Calculated properties

With DFT (r2SCAN), we obtain for trigonal Al3As2Sb [P3m1] a cell volume per atom of 25.0 A^3/atom.